Calculated properties

Crystal & System & Theory & Remark & Result \\
\hline
hydroxylated monoclinic HfO2(001), with 7.6 bridging OH per nm², then modified (OH replaced by Br: 0.9 per nm²) & recoil ejection of Br from the surface, kick along the outward normal to the Br atom, which has 1 Br-Hf bond to the surface and is outermost, 1.06 nm² cell at 0 K & PBEsol on r2SCAN geometries & not checked against measurements & frozen-atom removal energy (to take neutral Br far away with every atom frozen) 5.22 eV \\
(100) silicon substrate, originally bare with buckled dimers in a p(2×2) pattern, that has taken up 8.5 × 10¹⁴ Br atoms cm⁻² & recoil ejection of Br from the surface, topmost Br, bonded to 1 surface Si atom, initial velocity along the outward normal, 1.18 nm² supercell, T = 0 K & PBEsol on r2SCAN geometries & the same calculation in r2SCAN missed its lab check on differences between elements' cohesive energies & frozen-atom removal energy (to take neutral Br far away with every atom frozen) 3.78 eV \\
unterminated α-Al₂O₃(0001) & recoil ejection of Al from the surface, recoil of the topmost Al atom (3 Al-O bonds to the surface) at 50° to the outward normal, random open azimuth, 1.37 nm² supercell at 0 K & PBEsol on r2SCAN geometries & not checked against measurements & frozen-atom removal energy (to take neutral Al far away with every atom frozen) 14.70 eV \\